Simulation summary

Within RPBE ΔSCF on r²SCAN+rVV10 geometries, a surface Ti atom (bonded to H and 8 Si, and to Si of the adsorbate; 0.1 Å below the adsorbate-free surface's top heavy atom; one of 2 alike) beside reacted Si2H6 (split into 2 × SiH3 (on Si and Ti)) on clean (001)-oriented C54 TiSi₂ surface (θ = 0.64 nm⁻²) (remark: its lab check passed, but had no case like this; the thin slab distorts; the surface is metastable, as it has a lower form; its calibration, in a metal, may not carry over; other products may be lower) is found to have a core-level Ti 2p3/2 binding energy (from the Fermi level, calibrated to one measured line) of 453.66 eV. Within PBEsol ΔSCF on r²SCAN+rVV10 geometries, a surface Ti atom (bonded to 5 N, and to O of the adsorbate; 0.1 Å below the adsorbate-free surface's top heavy atom) beside intact adsorbed MeOH on clean TiN(100) (θ = 0.86 nm⁻²) (remark: its lab check passed, but had no case like this; its calibration, in a metal, may not carry over) is found to have a core-level Ti 2p3/2 binding energy (from the Fermi level, calibrated to one measured line) of 454.88 eV. hydroxylated anatase TiO2(001), with 4.7 terminal OH per nm² was studied in HSE06 ΔSCF on r²SCAN+rVV10 geometries (remark: the real surface's full reconstruction is left out; its calibration, in a metal, may not carry over), where its core-level Ti 2p3/2 binding energy (interior line, about 5 Å deep, from the vacuum level, calibrated to one measured line) equals 463.84 eV. Within LAK ΔSCF on r²SCAN geometries, a Ti atom (bonded to 5 N at 1.96 to 2.13 Å and 1 O at 2.24 Å; bonded to the added O; 2.0 Å into the electrode from the electrode's outer plane) at O on N's site (4.3 Å into the electrode from the electrode's outer plane) in a stack of amorphous HfO₂ film with TiN(001) top and bottom electrodes and 5.2 × 10¹⁴ cm⁻² of extra oxygen (remark: atoms' shifts narrowly missed their lab check; one small model of the interface; the stack has a lower, rebuilt form) is found to have a core-level Ti 2p3/2 binding energy (from the Fermi level, calibrated to one measured line) of 455.39 eV and a core-level Ti 2p binding-energy shift (relative to the mean line inside the electrode without the defect) of 0.46 eV.